crystal & space group & case & method & remark & result \\
\hline
Pb₃MgTeS₂Se & P1, #1 & 0.5 GPa & HSE06 hybrid DFT & - & electron effective mass 0.28 mₑ \\
MoHf₂As₆ & C222, #21 & - & r²SCAN+rVV10 & doubtful & electronic DOS in a window of about ±0.2 eV centered on the Fermi energy 0.508 states/eV per atom \\
YWF6 & Fm-3m & -0.5% biaxial strain in the (001) plane & r2SCAN meta-GGA & - & electronic DOS in a window of about ±0.2 eV centered on the Fermi energy 1.698 states/eV per atom; strain-induced change in total energy 0.951 meV per atom; mean in-plane stress (negative in compression) -1.302 GPa \\
Cs3Ag2I & P4/mmm & - & MACE-MPA-0+D3(BJ) (machine-learned potential) & without LO-TO splitting & highest optical phonon frequency at Γ 72 cm^-1 \\
Zn₃Pt₂SrBa & Cm, #8 & - & r2SCAN meta-GGA & - & average volume per atom 22.6 Å³/atom \\
BaCF & C2/m, #12 & - & HSE06+BSE & - & EB of the lowest-lying direct exciton 1.339 eV; index of refraction n at a wavelength of 589 nm accounting for electron-hole attraction 1.829 \\
PdTeO3 & P21/m & -1% biaxial strain in the (001) plane & PBEsol+DMFT & - & largest screened d-shell local moment in the paramagnetic phase 0.000 Bohr magnetons; maximum instantaneous local moment of a d shell 0.799 Bohr magnetons \\
GaV₂S₄ & Fd3̄m, #227 & - & r2SCAN meta-GGA & not the ground state & net magnetization 0.70 μ_B/atom \\
ZnNiC₆N₆ & Fm3̄m, #225 & - & DFT (PBEsol) & - & average volume per atom 19.2 Å³/atom \\
Ti6GaSi & P-6m2 & - & DFT (PBEsol) & - & R(589 nm) 56.62 %; 589 nm refractive index 3.345; imaginary part of the refractive index at 589 nm 3.459; 193 nm refractive index 1.743; imaginary part of the refractive index at 193 nm 2.484 \\
Co₅MgBaP₂ & P4/mmm, #123 & - & MACE-MPA-0 (machine-learned potential) & - & Voigt–Reuss–Hill shear modulus 41.29 GPa; Hill-averaged Young's modulus 108.4 GPa; elastic tensor component C11 164.6 GPa; elastic tensor component C12 42.79 GPa; elastic tensor component C13 84.90 GPa; elastic tensor component C33 116.0 GPa \\
Hg₂Mn₃MgTe₆ & C2, #5 & - & HSE06 hybrid DFT & - & density 5.561 g/cm^3; mean nearest-neighbor separation 2.782 angstrom; a-axis length 6.446 angstrom; length of lattice vector b 19.42 angstrom; unit-cell edge length c 6.470 angstrom; lattice angle β of the conventional cell 90.03 degrees \\
CuRuMoW & Pmm2, #25 & - & DFT-LDA & - & electronic DOS in a window of about ±0.2 eV centered on the Fermi energy 0.752 states/eV per atom; average Fermi velocity 3.946 10⁵ m/s \\
Zr₃N & P6₃22, #182 & lattice fixed to that of Zr₃O & r²SCAN+rVV10 & doubtful: the average over energy may be far from the value at the Fermi level itself, and can even change the other way & electronic DOS in a window of about ±0.2 eV centered on the Fermi energy 0.582 states/eV per atom \\
TlAuPd₂ & P4₂/mmc, #131 & - & r2SCAN meta-GGA & - & formation energy per atom -0.16 eV per atom \\
Ni₂Co₂Ti₃ZrGe₄ & Pm, #6 & 6 GPa & r2SCAN meta-GGA & - & average volume per atom 13.7 Å³/atom \\
Na3Ag3As2 & R-3m & - & MACE-MPA-0 (machine-learned potential) & - & average volume per atom 23.8 Å³/atom \\
Pd₂Co₃Fe₃ & Fmmm, #69 & - & N12 & doubtful: it includes the strain energy of another functional's geometry & formation energy per atom 0.06 eV per atom \\
In₂NiCo₄Ru & R3̄m, #166 & - & PET-OMat-S (machine-learned potential) & - & Voigt–Reuss–Hill shear modulus 36.17 GPa; Hill-averaged Young's modulus 101.1 GPa; elastic tensor component C11 257.4 GPa; elastic tensor component C12 127.7 GPa; elastic tensor component C13 103.0 GPa; elastic tensor component C33 294.2 GPa \\
NaSrSb & P63/mmc & - & SCAN+rVV10 & doubtful: the gap is so narrow that the bands may be inverted & electron effective mass 0.11 mₑ \\
ScAs₃Se₄Te₂ & Cm, #8 & - & DFT-LDA & doubtful: it includes the strain energy of another functional's geometry & formation energy per atom -0.45 eV per atom \\
VNb₆ & R3̄, #148 & - & OFR2 & - & electronic DOS in a window of about ±0.2 eV centered on the Fermi energy 1.523 states/eV per atom \\
C₅N₄ & R3c, #161 & shear strain of +6.75% between the [11̄00] and [112̄0] directions & vdW-DF-C09 & - & calculated E_gap 5.88 eV \\
CoIrV₂ & R3̄m, #166 & - & DFT (PBEsol) & not the ground state & net magnetization 0.00 μ_B/atom \\